Calculated properties

Q: What does DFT (PBEsol) give for a (0001) film of Fe3Ni2 (about 8 Å thick ({111} on the underlying cubic axes), with Mo for the outermost Fe) (remark: doubtful)?
A: The net magnetization is 0.8 μB/atom.

Task: estimate the DFT (LDA) result for a 2D slab of monoclinic manganese phosphorus triselenide (C2/m, monoclinic) (2 layers).
Answer: net magnetization 0.9 μB/atom

Task: estimate the DFT (PBEsol) result for the (110) surface of B2 FeCo (Pm-3m) (5.9 Å film).
Answer: net magnetization 2.2 μB/atom

Q: What does PBE+D3(BJ) give for trigonal ReW3S6Se2 (P3m1, trigonal)?
A: The net magnetization is 0.0 μB/atom.